r²SCAN run on ZnCo5Mg2B2 [#127] finished: absolute value of eQV_zz/h at the zinc nucleus = 2.63 MHz, highest Zn NQR frequency = 0.780 MHz, boron electric field gradient (Vzz) = 0.42 ×10²¹ V/m², quadrupole asymmetry parameter for boron = 0.54, absolute value of eQV_zz/h at the boron nucleus = 0.413 MHz, highest B NQR frequency = 0.217 MHz
r²SCAN run on Ga2IrRuLa [#119] finished: mean Bader charge on lanthanum atoms = 1.63 e, mean Bader charge on ruthenium atoms = -0.67 e, mean Bader charge on iridium atoms = -1.20 e, mean Bader charge on gallium atoms = 0.12 e
r²SCAN run on Ca2Ru3O8 [C2/m] finished: slope of Eg versus pressure = -13.0 meV/GPa, calculated hydrostatic deformation potential of the gap (dE_g/dlnV) = 1.74 eV, calculated V(∂Eg^dir/∂V) = 1.89 eV, logarithmic volume derivative of the magnetic moment = 0.11, bulk modulus under hydrostatic loading = 134 GPa
r²SCAN+rVV10 run on C6H12MnN8O4 [#2] finished: second-order elastic constant C11 = 34.1 GPa, second-order elastic constant C12 = 14.8 GPa, second-order elastic constant C13 = 9.2 GPa, second-order elastic constant C22 = 24.0 GPa, second-order elastic constant C23 = 19.4 GPa, second-order elastic constant C33 = 38.0 GPa
r²SCAN run on InAuAg [#129] finished: Fermi-level density of states g(EF) in the presence of SOC = 0.35 per eV per atom
r²SCAN+rVV10 run on LaPuO2I2 [P4mm] finished: magnetization M = 0.00 μB per atom
r²SCAN run on LaScMg2 [Fm-3m] finished: second-order elastic constant C11 = 56.7 GPa, second-order elastic constant C12 = 33.4 GPa, second-order elastic constant C44 = 42.3 GPa
r²SCAN+rVV10 run on HfAg2Ba2Se5 [#12] finished: slope of Eg versus pressure = -39.6 meV/GPa, calculated hydrostatic deformation potential of the gap (dE_g/dlnV) = 2.25 eV, calculated V(∂Eg^dir/∂V) = 1.23 eV, bulk modulus under hydrostatic loading = 56.8 GPa
r²SCAN run on La7Pt2Ag [P4/mbm] finished: magnetization M = 0.00 μB per atom
r²SCAN run on CoSc2P [#11] finished: cobalt electric field gradient (Vzz) = 9.01 ×10²¹ V/m², quadrupole asymmetry parameter for cobalt = 0.20, absolute value of eQV_zz/h at the cobalt nucleus = 91.6 MHz, highest Co NQR frequency = 19.5 MHz, phosphorus electric field gradient (Vzz) = 1.24 ×10²¹ V/m², quadrupole asymmetry parameter for phosphorus = 0.96
r²SCAN run on Ba2MoO5 [P1] finished: K0 = 43 GPa
r²SCAN+rVV10 run on NaTl3Pa2S6 [C2/m] finished: 3p orbital population per S atom (occupied states) = 4.5, normalized first moment of the occupied S 3p projected density of states about EF = -3.72 eV
r²SCAN run on Y4Mg3In [R-3m] finished: ρλ product along the least favorable axis = 21.1 ×10⁻¹⁶ Ω m²
r²SCAN run on InCuTi [#63] finished: atomic volume = 16.4 Å3/atom
r²SCAN run on Al2Zn2Sc [#139] finished: ħω_p (intraband, unscreened) = 4.48 eV, lowest of the three principal unscreened plasma energies = 3.47 eV, lowest volume plasmon energy Ep = 13.93 eV, solar energy absorption of an opaque layer = 40 %, visible light transmittance of a 10 nm film = 16 %, spectral width of the indefinite-permittivity range = 0.00 eV
r²SCAN run on Ir3WV [#2] finished: atomic volume = 14.3 Å3/atom